Computed values

- KGdS2 in R-3m: DFT-PBEsol energy of formation -1.93 eV/atom
- K2Ti2O5 (potassium dititanate) in C2/m: DFT-r2SCAN energy of formation -2.92 eV/atom